{"compound": "monoclinic HfO2", "space_group": "P21/c", "system": "interstitial Cu, charge 0, spin 1/2, about C1 symmetry, nucleus: O with 4 Hf at 2.12 to 2.30 Å, 2.86 Å from the atom with the most spin", "method": "PBEsol on HSE06 geometries", "remark": "this charge is never the stable one", "¹⁷O A_iso [MHz]": -8.81, "¹⁷O axial hyperfine parameter b with A∥ = a + 2b [MHz]": -6.95, "¹⁷O quadrupole coupling constant [MHz]": -0.39, "net unpaired spin inside the atomic Voronoi polyhedron [electrons]": 0.061}
{"compound": "low quartz (silica)", "system": "Hᵢ–Fᵢ complex, charge -1, spin 1/2, about C1 symmetry, nucleus: O with 2 Si at 1.57 to 1.68 Å, 2.43 Å from the atom with the most spin", "method": "r²SCAN on HSE06 geometries", "remark": "this charge is never the stable one; in a test radical the isotropic part was over 25% off the all-electron value", "¹⁷O A_iso [MHz]": -8.55, "¹⁷O axial hyperfine parameter b with A∥ = a + 2b [MHz]": -8.92}